According to RPBE//rev-vdW-DF2, the reaction Ti(CH3)Cl3* → TiCl3* + CH3* on Al-terminated Al3Ti(110) (remark: the program warned about an electronic state) has an activation barrier from the adsorbed reactant of 0.53 eV and an energy of the transition state relative to the gas-phase reactant of -0.39 eV.
At the optB88-vdW//rev-vdW-DF2 level, the reaction (EtCp)* → cyclo[C(CHCH3)CHCHCHCH]* + H* on Al-terminated NiAl(100) (remark: the same calculation in rev-vdW-DF2 missed its lab check) shows an activation barrier from the adsorbed reactant of 0.79 eV.
According to optB88-vdW//rev-vdW-DF2, NHN* dissociation to N₂* + H* at the (100) surface of iridium (remark: the same calculation in rev-vdW-DF2 missed its lab check) has an activation barrier from the adsorbed reactant of 0.99 eV.
According to optB88-vdW//rev-vdW-DF2, the reaction AlH3* → AlH2* + H* on Al/Ru-terminated RuAl(110) (remark: the same calculation in rev-vdW-DF2 missed its lab check; the top lies below the separated reactants or products) has an activation barrier from the adsorbed reactant of 0.04 eV and an energy of the transition state relative to the gas-phase reactant of -3.66 eV.
According to rev-vdW-DF2, the cleavage of adsorbed SiH₂I₂ to adsorbed SiHI₂ plus adsorbed H on Ni/Si-terminated NiSi(111) precovered to 1.9 dmap per nm² (1.54 nm² cell, dmap: 1-dimethylamino-2-propoxide) (remark: this method missed its lab check on clean surfaces' barriers; the layer has a lower arrangement that the search missed) has an activation barrier from the adsorbed reactant of 0.06 eV and an energy of the transition state relative to the gas-phase reactant of -0.81 eV.
According to optB88-vdW//rev-vdW-DF2, the decomposition of Al(CH₃)₂Cl* to Al(CH₃)Cl* + CH₃* on the (111) face of Al₃Sc terminated by both aluminum and scandium and carrying 16.4 Al adatoms per square nanometer (periodic surface cell of 1.16 square nanometres) (remark: the same calculation in rev-vdW-DF2 missed its lab check on clean surfaces' barriers; the surface itself rearranges; an adsorbed state may be short-lived; the saddle has no imaginary mode on a rigid slab) has an activation barrier from the adsorbed reactant of 0.23 eV.
According to optB88-vdW//rev-vdW-DF2, the reaction Rh(hfac)(CO)* → Rh(hfac)* + CO* on Rh(100) (hfac: hexafluoroacetylacetonate) (remark: the same calculation in rev-vdW-DF2 missed its lab check) has an activation barrier from the adsorbed reactant of 0.45 eV.
According to rev-vdW-DF2, the reaction cyclo[CH₂CH₂CH₂CH₂CH]* → cyclo[CH₂CH₂CH₂CHCH]* + H* on Al/Cu-terminated θ-CuAl₂(101) (remark: this method missed its lab check) has an activation barrier from the adsorbed reactant of 1.07 eV.
According to optB88-vdW//rev-vdW-DF2, the elementary step Al(CH₃)₂Cl* + * → Al(CH₃)Cl* + CH₃* on Al-terminated Ni₂Al₃(101̄1) (remark: the same calculation in rev-vdW-DF2 missed its lab check) has an activation barrier from the adsorbed reactant of 0.23 eV and an energy of the transition state relative to the gas-phase reactant of -1.53 eV.
At the rev-vdW-DF2 level, the reaction Mo((CH3)3CN)2(N(CH3)2)2* → Mo((CH3)3CN)2(N(CH3)2)* + N(CH3)2* on Si-terminated tetragonal MoSi2(112) precovered with 4.8 H per nm² (periodic surface cell of 1.65 square nanometres) (remark: this method missed its lab check on clean surfaces' barriers) shows an activation barrier from the adsorbed reactant of 0.32 eV, an energy of the transition state relative to the gas-phase reactant of -2.54 eV and an energy of the transition state less that on the clean surface, both relative to the gas of 0.24 eV.
According to r2SCAN+rVV10//rev-vdW-DF2, the reaction AlH(Cp)* → Al(Cp)* + H* on Al/Cu-terminated η2-CuAl(001) (axes b < c < a) (remark: the same calculation in rev-vdW-DF2 missed its lab check; the top lies below the separated reactants or products) has an activation barrier from the adsorbed reactant of 0.43 eV.
According to RPBE//rev-vdW-DF2, the reaction HfH(cyclo[CCHCHCHCH])Cp(NH)* → Hf(cyclo[CCHCHCHCH])Cp(NH)* + H* on Hf/N-terminated HfN(100) has an activation barrier from the adsorbed reactant of 0.76 eV.